| crystal | symmetry | case | theory | remark | magnetic moment [μB/atom] | expt. |
|---|---|---|---|---|---|---|
| RuInF6 | R-3m, #166 | - | optPBE-vdW | not the ground state | 0.37 | - |
| V2FePd5 | P-4m2, #115 | - | PBEsol | doubtful | 0.08 | - |
| Ir2PtMn | Pmmm | - | PBEsol | - | 0.00 | - |
| CoNi5Cu4 | P4/mmm, #123 | -2.4% strain along [100], no Poisson relaxation | r2SCAN | - | 0.37 | - |
| MoMnIr6 | P-6m2, #187 | - | r2SCAN | not the ground state | 0.36 | - |
| CsNiO2 | Cmcm, #63 | FM | HSE06 | - | 0.25 | - |
| FePt3 | I4/mmm | +1.5% biaxial strain in the (001) plane, other dimensions held | PBEsol | - | 0.96 | unstrained FePt3 (disordered fcc, Fm-3m): saturation moment per atom = 1 μB (disordered by cold working, low temperature) |
| Sc2MnAgC | P4/mmm, #123 | [001]–[110] shear strain: +2.25% | revTPSS | - | 0.00 | - |